According to r²SCAN ΔSCF on r²SCAN+rVV10 geometries, a C atom (bonded to 3 H and O; one of 4 alike) of intact adsorbed Hf(OMe)4 on β-Si₃N₄ (0001) surface holding 6.0 F atoms and 6.0 NH species per nm² (coverage 0.67 × 10¹⁴ cm⁻²) (remark: its lab check passed, but had no case like this; at best metastable, as a reacted form is lower) has a C 1s binding energy (referenced to the vacuum level of the adsorbate-free surface, calibrated to one measured line) of 291.29 eV.

At the PBEsol ΔSCF on r²SCAN+rVV10 geometries level, a C atom (in CH4Si; bonded to 3 H and Si) of the adsorbed product of the step O-H* + O-SiH2Me* → (O)2SiHMe* + H2 (earlier: SiH3Me binds at O-H and loses H as H2) on a-SiO₂ with OH coverage of 4.1 nm⁻² (coverage 0.69 × 10¹⁴ cm⁻²) (remark: its lab check passed, but had no case like this; one small patch, and a learned potential made the glass; the surface is metastable, as it has a lower form; the product may have lower forms) shows a C 1s binding energy (referenced to the vacuum level of the adsorbate-free surface, calibrated to one measured line) of 290.35 eV.

According to PBEsol ΔSCF on r²SCAN+rVV10 geometries, a C atom (in a molecule with no bond to the surface; bonded to 2 H and 2 C) of intact adsorbed (2,4-dimethylpentadienyl)(ethylcyclopentadienyl)ruthenium on hydroxylated α-Al2O3(0001), with 15.3 bridging OH per nm² (coverage 0.73 per nm²) (remark: its lab check passed, but had no case like this) has a C 1s binding energy (referenced to the vacuum level of the adsorbate-free surface, calibrated to one measured line) of 289.75 eV.

At the PBEsol ΔSCF on r²SCAN+rVV10 geometries level, a C atom (bonded to H, 2 C and Co; C-C 1.46 Å, C-Co 2.11 Å) of intact adsorbed CoCp2 on bare (0001)-oriented ruthenium surface (coverage 0.99 × 10¹⁴ cm⁻²) (remark: its lab check passed, but had no case like this; may be in another magnetic state) shows a C 1s BE (vs. E_F, one-point calibration to experiment) of 285.14 eV.

According to PBEsol ΔSCF on r²SCAN+rVV10 geometries, a C atom (bonded to H, 2 C and Ru; one of 4 alike) of intact adsorbed Ru(EtCp)2 on bare (100)-oriented copper surface (coverage 0.99 × 10¹⁴ cm⁻²) (remark: its lab check passed, but had no case like this; partly dissociated, with a bond stretched by over 18%; a charge-transfer final state, so the main line may lie higher) has a C 1s BE (vs. E_F, one-point calibration to experiment) of 284.90 eV.

According to r²SCAN ΔSCF on r²SCAN+rVV10 geometries, a C atom (in C6H17HfN2O; bonded to 3 H and C; one of 2 alike) of the adsorbed product of the step O-Hf(NEtMe)3* + H2O → O-Hf(NEtMe)2(OH)* + HNEtMe (earlier: Hf(NEtMe)4 binds at O-H and loses NEtMe as HNEtMe) on OH-terminated m-ZrO₂(-111) (4.5 bridging OH nm⁻²) (coverage 0.75 × 10¹⁴ cm⁻²) (remark: its lab check passed, but had no case like this; the product may have lower forms) has a C 1s binding energy (referenced to the vacuum level of the adsorbate-free surface, calibrated to one measured line) of 289.28 eV.

According to PBEsol ΔSCF on r²SCAN+rVV10 geometries, a C atom (bonded to 2 C and 2 Co) of intact adsorbed dicobalt hexacarbonyl tert-butylacetylene on bare monoclinic HfO2(-111) (coverage 0.76 per nm²) (remark: its lab check passed, but had no case like this; at best metastable, as a reacted form is lower; less sure, as electrons probably drifted into a level that the hole pulls down) has a C 1s binding energy (referenced to the vacuum level of the adsorbate-free surface, calibrated to one measured line) of 289.34 eV.

According to PBEsol ΔSCF on r²SCAN+rVV10 geometries, a C atom (in C6H16NSi; bonded to 3 H and C; one of 4 alike) of reacted SiH3(NiPr2) (split into C6H16NSi (on Ga and O) and H (on Ga)) on bare β-Ga₂O₃ (010) surface (coverage 0.73 × 10¹⁴ cm⁻²) (remark: its lab check passed, but had no case like this; the surface is metastable, as it has a lower form; other products may be lower) has a C 1s binding energy (referenced to the vacuum level of the adsorbate-free surface, calibrated to one measured line) of 290.78 eV.

According to HSE06 ΔSCF on r²SCAN+rVV10 geometries, a C atom (bonded to 3 H and N; C-N 1.44 Å) of intact adsorbed HfCp(NMe2)3 on clean In₂O₃(111) (bixbyite, space group Ia-3) (coverage 0.56 × 10¹⁴ cm⁻²) (remark: its lab check passed, but had no case like this; at best metastable, as a reacted form is lower) has a C 1s binding energy (referenced to the vacuum level of the adsorbate-free surface, calibrated to one measured line) of 290.43 eV.

According to RPBE ΔSCF on r²SCAN+rVV10 geometries, a C atom (in C11H10Co2O5; bonded to O and Co, and to 3 Co of the surface; one of 3 alike) of the adsorbed product of the step CCTBA → CO* + C11H10Co2O5* (CCTBA dissociates at its Co-C bond) on bare (0001)-oriented cobalt surface (coverage 1.19 × 10¹⁴ cm⁻²) (remark: its lab check passed, but had no case like this; the product may have lower forms) has a C 1s BE (vs. E_F, one-point calibration to experiment) of 285.44 eV.

At the PBEsol ΔSCF on r²SCAN+rVV10 geometries level, a C atom (bonded to H and 2 C, and to Ti of the surface; one of 4 alike) of intact adsorbed HfCp(NMe2)3 on clean C54 TiSi₂(001) surface (coverage 0.64 × 10¹⁴ cm⁻²) (remark: its lab check passed, but had no case like this; the thin slab distorts; the surface is metastable, as it has a lower form; partly dissociated, with a bond stretched by over 18%; at best metastable, as a reacted form is lower) shows a C 1s BE (vs. E_F, one-point calibration to experiment) of 284.62 eV.

According to r²SCAN ΔSCF on r²SCAN+rVV10 geometries, a C atom (bonded to O and 2 C, and to N of the surface) of intact adsorbed hexafluoroacetylacetone (enol) on clean AlN(10-10) (coverage 1.08 × 10¹⁴ cm⁻²) (remark: its lab check passed, but had no case like this; at best metastable, as a reacted form is lower) has a C 1s binding energy (referenced to the vacuum level of the adsorbate-free surface, calibrated to one measured line) of 293.32 eV.

At the RPBE ΔSCF on r²SCAN+rVV10 geometries level, a C atom (in C6H12NSi2; bonded to H and Si, and to 3 Ti of the surface; one of 3 alike) of reacted SiMe3(NHSiMe3) (split into C6H12NSi2 (on Ti) and 7 × H (on Ti)) on bare (0001)-oriented titanium surface (coverage 0.84 × 10¹⁴ cm⁻²) (remark: its lab check passed, but had no case like this; other products may be lower) shows a C 1s BE (vs. E_F, one-point calibration to experiment) of 282.38 eV.

According to PBEsol ΔSCF on r²SCAN+rVV10 geometries, a C atom (bonded to O and Co) of intact adsorbed CoCp(CO)2 on clean NiSi(010) (Pnma setting, b the shortest axis) (coverage 0.89 × 10¹⁴ cm⁻²) (remark: its lab check passed, but had no case like this; the thin slab distorts; the surface is metastable, as it has a lower form; partly dissociated, with a bond stretched by over 18%) has a C 1s BE (vs. E_F, one-point calibration to experiment) of 285.92 eV.

At the HSE06 ΔSCF on r²SCAN+rVV10 geometries level, a C atom (in CHO; bonded to H and O, and to O of the surface) of reacted HCOOH (split into OH (on Zn) and CHO (on O and Zn)) on hydroxylated wurtzite ZnO(0001) (5.6 bridging OH/nm²) (coverage 0.92 × 10¹⁴ cm⁻²) (remark: the slab has an unscreened polarization field; the slab's own field lowers the top's lines by roughly 0.2 eV against the substrate's; other products may be lower; less sure, as electrons probably drifted into a level that the hole pulls down) shows a C 1s binding energy (referenced to the vacuum level of the adsorbate-free surface, calibrated to one measured line) of 292.24 eV.

At the PBEsol ΔSCF on r²SCAN+rVV10 geometries level, a C atom (in C5H5Mg; bonded to H, 2 C and Mg; one of 5 alike) of the adsorbed product of the step MgCp2 → Mg(C5H5)* + C5H5* on unpassivated germanium (100) in the p(2×2) tilted-dimer structure (coverage 0.78 × 10¹⁴ cm⁻²) (remark: its lab check passed, but had no case like this; the product may have lower forms) shows a C 1s binding energy (referenced to the vacuum level of the adsorbate-free surface, calibrated to one measured line) of 289.02 eV.

At the HSE06 ΔSCF on r²SCAN+rVV10 geometries level, a C atom (in C4H10Al; bonded to 2 H, C and Al; one of 2 alike) of reacted AlEt3 (split into C4H10Al (on Cu and O) and C2H5O (with O from the slab, with no bond to the surface)) on bare Cu2O(111) (coverage 0.81 per nm²) (remark: its lab check passed, but had no case like this; another termination may be more stable; the surface is metastable, as it has a lower form; other products may be lower) shows a C 1s binding energy (referenced to the vacuum level of the adsorbate-free surface, calibrated to one measured line) of 289.16 eV.

At the HSE06 ΔSCF on r²SCAN+rVV10 geometries level, a C atom (bonded to 3 H and Si; one of 6 alike) of intact adsorbed SiMe3(NHSiMe3) on clean GaAs(110) (coverage 0.74 × 10¹⁴ cm⁻²) (remark: its lab check passed, but had no case like this) shows a C 1s binding energy (referenced to the vacuum level of the adsorbate-free surface, calibrated to one measured line) of 289.65 eV.

At the HSE06 ΔSCF on r²SCAN+rVV10 geometries level, a C atom (bonded to O and 2 C) of intact adsorbed acetylacetone (enol) on clean GaN(10-10) (coverage 1.01 × 10¹⁴ cm⁻²) (remark: its lab check passed, but had no case like this; at best metastable, as a reacted form is lower; less sure, as electrons probably drifted into a level that the hole pulls down) shows a C 1s binding energy (referenced to the vacuum level of the adsorbate-free surface, calibrated to one measured line) of 292.12 eV.

According to r²SCAN ΔSCF on r²SCAN+rVV10 geometries, a C atom (in C5O5W; bonded to O and W, and to Ir of the surface; one of 2 alike) of the adsorbed product of the step W(CO)6 → W(CO)5* + CO* on bare Ir(111) (coverage 0.98 per nm²) (remark: its lab check passed, but had no case like this; the product may have lower forms) has a C 1s BE (vs. E_F, one-point calibration to experiment) of 285.47 eV.

At the r²SCAN ΔSCF on r²SCAN+rVV10 geometries level, a C atom (in C6H19N3OTa; bonded to 3 H and N; one of 6 alike) of the adsorbed product of the step O-Ta(NMe2)4* + H2O → O-Ta(NMe2)3(OH)* + HNMe2 (earlier: Ta(NMe2)5 binds at O-H and loses NMe2 as HNMe2) on a-InGaZnO₄ with OH coverage of 6.9 nm⁻² (coverage 0.86 × 10¹⁴ cm⁻²) (remark: its lab check passed, but had no case like this; one small patch, and a learned potential made the glass; the surface is metastable, as it has a lower form; the product may have lower forms) shows a C 1s binding energy (referenced to the vacuum level of the adsorbate-free surface, calibrated to one measured line) of 290.18 eV.

At the r²SCAN ΔSCF on r²SCAN+rVV10 geometries level, a C atom (in CH3AlCl; bonded to 3 H and Al) of the adsorbed product of the step AlMe2Cl → AlMeCl* + Me* on clean TiN(100) (coverage 0.86 × 10¹⁴ cm⁻²) (remark: its lab check passed, but had no case like this; the program warned about the relaxation's electronic state; the product may have lower forms) shows a C 1s BE (vs. E_F, one-point calibration to experiment) of 284.25 eV.

According to PBEsol ΔSCF on r²SCAN+rVV10 geometries, a C atom (bonded to H and 2 O, and to Al of the surface) of intact adsorbed HCOOH on bare (111)-oriented aluminum surface (coverage 0.91 × 10¹⁴ cm⁻²) (remark: its lab check passed, but had no case like this) has a C 1s BE (vs. E_F, one-point calibration to experiment) of 286.51 eV.

At the RPBE ΔSCF on r²SCAN+rVV10 geometries level, a C atom (in C4O4W; bonded to O and W, and to 3 Ta of the surface; C-O 1.40 Å, C-W 2.26 Å, C-surface Ta 2.10 to 2.38 Å; one of 2 alike) of the adsorbed product of the step W(CO)5* → W(CO)4* + CO* (earlier: W(CO)6 dissociates at its bond to CO) on bare (110)-oriented tantalum surface (coverage 0.81 × 10¹⁴ cm⁻²) (remark: its lab check passed, but had no case like this; the product may have lower forms) shows a C 1s BE (vs. E_F, one-point calibration to experiment) of 284.44 eV.